Calculated properties

Task: estimate the DFT (PBEsol) result for TiMg2SiO6 (space group R3, No. 146) (uniaxial [0001] strain of -3.6%, laterally clamped).
Answer: mean nearest-neighbour distance 1.842 Å, min. Ti–1NN distance 1.877 Å and d_max from Ti to its first coordination shell 2.047 Å

Task: estimate the DFT (PBE) result for an ultrathin sheet of ordered ZrSe1.5Te0.5 (in the unit cell of W2Se3Te).
Answer: mean nearest-neighbour distance 2.671 Å, out-of-plane distance between the outermost atoms 3.985 Å and ⟨d⟩ from the Zr site to its 6 NNs 2.725 Å

Q: What does DFT (PBE) give for AlInNSb (space group R3m, No. 160) (sheared by +1.5% between the [0001] and [1-100] axes)?
A: The mean nearest-neighbour distance is 2.174 Å, the min. Al–1NN distance is 1.868 Å and the d_max from Al to its first coordination shell is 1.868 Å.

Q: What does DFT (PBEsol) give for an ultrathin sheet of SnTi3S8?
A: The mean nearest-neighbour distance is 2.434 Å, the out-of-plane distance between the outermost atoms is 2.886 Å, the lattice parameter along the a axis is 6.905 Å and the ⟨d⟩ from the Ti site to its 6 NNs is 2.425 Å.